DFT results

At the r²SCAN+rVV10//rev-vdW-DF2 level, a layer of adsorbed methylcyclopentadienyl on Pt(111) (slab area 1.29 × 10⁻¹⁴ cm² per cell) (remark: not checked against measurements) shows an average formation energy per adsorbed species at 0.8 per square nanometre, relative to CH4 and H2 in the gas phase of 4.73 eV, an average formation energy per adsorbed species at 1.6 per square nanometre, relative to CH4 and H2 in the gas phase of 4.90 eV, an average formation energy per adsorbed species at 2.3 per square nanometre, relative to CH4 and H2 in the gas phase of 5.01 eV and an average formation energy per adsorbed species at 3.1 per square nanometre, relative to CH4 and H2 in the gas phase of 5.42 eV.

At the r²SCAN+rVV10 level, the reaction O-H* + BCl3 → O-BCl2* + HCl on a-HfO2 with a surface OH coverage of 6.7 per nm² (1.19 nm² of surface per supercell) (remark: this method missed its lab check on barriers; one patch of a glass that a learned potential made; the products lie above the transition state; the saddle covers only an earlier part of the step) shows a transition-state energy referenced to the reactants at infinite separation of -1.95 eV.

At the harmonic transition-state theory on optB88-vdW//rev-vdW-DF2 level, the reaction cyclo[C(C(C)2)CCC(CH3)(O)CHCH]* → cyclo[C(CC)CCC(CH3)(O)CHCH]* + C* on Ru(10-11) (remark: the same calculation in rev-vdW-DF2 missed its lab check on barriers) shows a log10 of the forward rate constant in s⁻¹ at 200 °C of 6.3, a log10 of the forward rate constant in s⁻¹ at 300 °C of 7.5, a log10 of the forward rate constant in s⁻¹ at 400 °C of 8.4 and a log10 of the reverse rate constant in s⁻¹ at 300 °C, per site at unit coverages of 0.7.

According to rev-vdW-DF2, the Al-terminated Al3Ta(110) surface with one Al atom at 5.3 Å depth replaced by As has a Δz of As from the topmost clean-surface atoms (positive outward) of -5.32 Å, an off-site displacement of As of 0.02 Å, a nearest As–Al separation of 2.74 Å, a nearest As–Ta separation of 2.82 Å, an AIM atomic charge q_As of -1.27 e and a maximum atomic displacement d_max in the host of 0.10 Å.